DFT results

compound & theory & remark & result \\
\hline
Pm-3m SrMg(100)/R-3m LaCuO2(01-12) stack & r²SCAN+rVV10 with HSE06 band edges & this method failed a lab check: a barrier's change between two metals on one substrate & n-type barrier height 0.597 eV; p-type barrier height 3.22 eV \\
Fm-3m TiN(100)/R-3m SrNiF6(11-20) stack & r²SCAN+rVV10 with HSE06 band edges & this method failed a lab check: a barrier's change between two metals on one substrate & n-type barrier height 0.491 eV; p-type barrier height 3.34 eV \\
Pm-3m ErMg(111)/P63/m AcCl3(10-10) stack & r²SCAN+rVV10 with HSE06 band edges & this method failed a lab check: a barrier's change between two metals on one substrate; 4f levels left out & n-type barrier height 0.755 eV; p-type barrier height 5.52 eV \\
Pm-3m NdB6(111)/Fddd Ag2SeO4(001) stack & r²SCAN+rVV10 with HSE06 band edges & this method failed a lab check: a barrier's change between two metals on one substrate; 4f levels left out & n-type barrier height 0.119 eV; p-type barrier height 1.92 eV \\
monolayer TiS3 on Ta(110) & r²SCAN+rVV10 with HSE06 band edges & the sheet didn't stay whole; this method failed a lab check: a barrier's change between two contacts, against spectra & n-type barrier height -0.0741 eV; p-type barrier height 1.19 eV \\
a-Y0.5Zr0.5O1.07N0.46/4H-SiC heterojunction & r²SCAN with hybrid band edges & a learned potential made the glass; this method failed a lab check: barrier for electrons & electron barrier height -0.0960 eV \\
Eu/InAs(001) Schottky junction & r²SCAN with HSE06 band edges & this method failed a lab check: a barrier's change between two contacts on one III–V crystal; this method failed a lab check: a barrier's change between two nitrides or other such compounds on Si or Ge & n-type barrier height -0.780 eV; p-type barrier height 1.03 eV \\
Pbcn W2C(010) on P21/m ZrS3(001) & r²SCAN+rVV10 with HSE06 band edges & this method failed a lab check: a barrier's change between two metals on one substrate & n-type barrier height 0.307 eV; p-type barrier height 1.66 eV \\
I4/mmm In(101) on I4/mcm TlInTe2(110) & r²SCAN+rVV10 with HSE06 band edges & this method failed a lab check: a barrier's change between two metals on one substrate & n-type barrier height 0.224 eV; p-type barrier height 0.689 eV \\
Pm-3m ZrRu(100)/P42/mbc PdSe(001) stack & r²SCAN+rVV10 with HSE06 band edges & this method failed a lab check: a barrier's change between two metals on one substrate & n-type barrier height 0.151 eV; p-type barrier height 0.757 eV \\
Ti-terminated CaTiO3(010) with a NiAl(110) overlayer & r²SCAN+rVV10 with HSE06 band edges & - & n-type barrier height 0.436 eV \\
P63/mmc C(0001)/Fm-3m CsH(100) stack & r²SCAN+rVV10 with HSE06 band edges & this method failed a lab check: a barrier's change between two metals on one substrate & n-type barrier height 2.77 eV; p-type barrier height 0.455 eV \\